DFT results

r2SCAN+rVV10 run on individual carbon adatom on the surface of monolayer 1T-PtSe2 finished: distance to the nearest Se atom (at the easiest hop's saddle) = 1.93 Å, height above the clean surface's outermost atom (at the easiest hop's saddle) = 1.06 Å, Bader charge (at the easiest hop's saddle) = -0.41 e, magnitude of its Hirshfeld spin moment (at the easiest hop's saddle) = 0.88 μB